Computed values

[harmonic transition-state theory on r²SCAN+rVV10//rev-vdW-DF2] SiH2I2(a) → SiHI2(a) + H(a) on Si-terminated t-WSi2(112) predosed to a coverage of 14.5 F atoms/nm², slab area 1.24 × 10⁻¹⁴ cm² per cell (remark: the same calculation in rev-vdW-DF2 missed its lab check on clean surfaces' barriers; the surface itself rearranges; the layer rearranges into a lower form than its reference; the layer has a lower arrangement that the search missed; counts from the reactant's rearranged layer; may include a further rebuilding of the surface; only an estimate, as no saddle converged): log10(k1/s⁻¹), forward step, T = 200 °C = -4.1, log10(k1/s⁻¹), forward step, T = 300 °C = -1.1, log10(k1/s⁻¹), forward step, T = 400 °C = 1.1